Simulation summary

Within rVV10, Bi3SbSSeTe4 (Cm) (remark: doubtful: the cell and its end members may not have kept one structure) is found to have an energy of mixing from Sb4SSeTe4 and Bi4SSeTe4 in the Cm structure of 8.161 meV/atom.